Calculated properties

r2SCAN gives an O vacancy near the Al2O3/In-terminated InP(001) interface (0.1 Å into the amorphous Al2O3 from interface 1, the upper cation-terminated (001) face of InP against Al2O3) (remark: one site in one model; includes a wider rearrangement of the stack; a lower structure may be missing; the same calculation in HSE06 missed its lab check) a (+2/0) charge transition level above the VBM of InP of 0.11 eV.